First-principles data

| Formula | Space group | Functional | Result |
|---|---|---|---|
| COSe | R3m | r2SCAN+D3(BJ) | ρ_calc 2.569 g/cm3; mean nearest-neighbour (NN) spacing 1.339 Å; lattice constant a 6.328 Å; length of lattice vector c 5.981 Å; Se-site bond distance averaged over the first neighbor shell 1.703 Å |
| tetragonal K₂BaPtO₄ | I4̄m2, tetragonal | SCAN | formation energy -1.66 eV atom⁻¹ |